DFT results

At the PBEsol level, MnCoSn2O6 [No. 146] (biaxially strained by -1.2% in the (0001) plane) shows a DOS near EF (about ±0.2 eV) of 0.605 states/eV per atom, a spin polarization near EF of 97.00 %, a maximum spin magnetic moment on a single atom of 4.194 μ_B, a total energy per atom referenced to zero strain of 3.070 meV per atom and a mean in-plane stress σ∥ (positive = tensile) of -3.443 GPa.
According to optB88-vdW, Ga4SeTe5 [No. 166] (in the unit cell of Sb4SeTe5) has a DOS near EF (about ±0.2 eV) of 0.600 states/eV per atom.
According to PBEsol, cubic CaRuO3 [Pm-3m] has a DOS near EF (about ±0.2 eV) of 0.506 states/eV per atom, a spin polarization near EF of 5.50 % and a maximum spin magnetic moment on a single atom of 0.888 μ_B.
According to PBEsol+SOC, rocksalt lanthanum monotelluride has a DOS near EF (about ±0.2 eV) of 0.732 states/eV per atom and an average Fermi velocity of 6.035 10⁵ m/s.
According to PBE+SOC, ZrC [Fm-3m] (on the lattice of TiC) has a DOS near EF (about ±0.2 eV) of 0.125 states/eV per atom.
At the PBEsol level, MnCu3 [No. 65] (uniaxial strain ε = +0.75% along [010]) (remark: not the ground state) shows a DOS near EF (about ±0.2 eV) of 0.469 states/eV per atom, an average Fermi velocity of 4.332 10⁵ m/s, a spin polarization near EF of -29.27 %, a maximum spin magnetic moment on a single atom of 3.177 μ_B, a total energy per atom referenced to zero strain of 0.150 meV per atom and a σ (uniaxial, tension positive) of 0.602 GPa.
According to PBEsol, Te [C2/m] (remark: doubtful) has a DOS near EF (about ±0.2 eV) of 0.315 states/eV per atom.
According to r²SCAN, nickel monosilicide [No. 59] has a DOS near EF (about ±0.2 eV) of 0.258 states/eV per atom and an average Fermi velocity of 6.063 10⁵ m/s.
At the r²SCAN level, Ta3Nb3Sn2 [No. 25] shows a DOS near EF (about ±0.2 eV) of 1.059 states/eV per atom.
At the vdW-DF-cx level, B20 MnSi [P213] (-1.5% biaxial strain in the (001) plane) shows a DOS near EF (about ±0.2 eV) of 0.696 states/eV per atom, a spin polarization near EF of -39.42 % and a maximum spin magnetic moment on a single atom of 0.956 μ_B. Experiment gives unstrained MnSi (B20, P213) an ordered moment of 0.4 μB (for Mn, approximate, low-temperature helical phase).
At the PBEsol level, Cu2Al3 [No. 71] shows a DOS near EF (about ±0.2 eV) of 0.350 states/eV per atom.
According to PBE, ZrTa2Ge3 [P-3m1] has a DOS near EF (about ±0.2 eV) of 0.531 states/eV per atom.
At the LAK level, Ta2W2TiC5 [No. 139] shows a DOS near EF (about ±0.2 eV) of 0.358 states/eV per atom.
According to LDA, FePtB2 [No. 119] has a DOS near EF (about ±0.2 eV) of 0.646 states/eV per atom, a spin polarization near EF of -70.15 % and a maximum spin magnetic moment on a single atom of 0.682 μ_B.
According to PBEsol, Cu6ZnGe [No. 187] (biaxially strained by +0.8% in the (0001) plane) has a DOS near EF (about ±0.2 eV) of 0.312 states/eV per atom, a total energy per atom referenced to zero strain of 1.278 meV per atom and a mean in-plane stress σ∥ (positive = tensile) of 2.155 GPa.
According to PBE, TaNbRu5Pt [No. 25] (biaxially strained by -2% in the (001) plane) has a DOS near EF (about ±0.2 eV) of 0.997 states/eV per atom, a total energy per atom referenced to zero strain of 16.75 meV per atom and a mean in-plane stress σ∥ (positive = tensile) of -8.517 GPa.
At the PBEsol level, RuNiBi2 [No. 164] (biaxially strained by -0.8% in the (0001) plane) shows a DOS near EF (about ±0.2 eV) of 0.698 states/eV per atom.
According to LDA, CuBiTe2 [R-3m] has a DOS near EF (about ±0.2 eV) of 0.341 states/eV per atom and an average Fermi velocity of 6.417 10⁵ m/s.
According to PBEsol, omega-phase niobium has a DOS near EF (about ±0.2 eV) of 0.923 states/eV per atom and an average Fermi velocity of 4.653 10⁵ m/s.
According to r²SCAN, SnPbSi [No. 8] (in the unit cell of SnGeSi) (remark: doubtful) has a DOS near EF (about ±0.2 eV) of 0.029 states/eV per atom.
According to PBE+U, FeCoC2O6 [No. 148] (biaxially strained by -0.8% in the (0001) plane) has a DOS near EF (about ±0.2 eV) of 0.429 states/eV per atom, a spin polarization near EF of -100 % and a maximum spin magnetic moment on a single atom of 3.653 μ_B.
At the PBE level, ZrTiVN3 [No. 156] shows a DOS near EF (about ±0.2 eV) of 0.520 states/eV per atom.
At the PBE level, ZrTi3Si4 [No. 6] shows a DOS near EF (about ±0.2 eV) of 0.319 states/eV per atom.
According to vdW-DF-cx, Ta3PtSi4 [No. 6] has a DOS near EF (about ±0.2 eV) of 0.497 states/eV per atom.
At the PBEsol level, δ′-niobium nitride shows a DOS near EF (about ±0.2 eV) of 0.315 states/eV per atom.
According to PBE, TiNbV2N4 [P3m1] has a DOS near EF (about ±0.2 eV) of 0.486 states/eV per atom.
According to LDA, 1T-titanium diselenide has a DOS near EF (about ±0.2 eV) of 0.329 states/eV per atom and an average Fermi velocity of 4.255 10⁵ m/s.
According to AM05, Ba2BiTaO6 [No. 123] has a DOS near EF (about ±0.2 eV) of 0.091 states/eV per atom.
At the WC level, RuNi [P4/mmm] shows a DOS near EF (about ±0.2 eV) of 1.347 states/eV per atom and an average Fermi velocity of 3.776 10⁵ m/s.
According to PBE, Lu3ZrSe4 [No. 221] (remark: doubtful) has a DOS near EF (about ±0.2 eV) of 0.678 states/eV per atom.
According to r²SCAN+D3(BJ)-ATM, Ag3In4 [No. 139] has a DOS near EF (about ±0.2 eV) of 0.329 states/eV per atom.
At the r²SCAN+D3(BJ) level, a nanosheet of Zr4SSeTe6 shows a DOS near EF (about ±0.2 eV) of 0.190 states/eV per atom.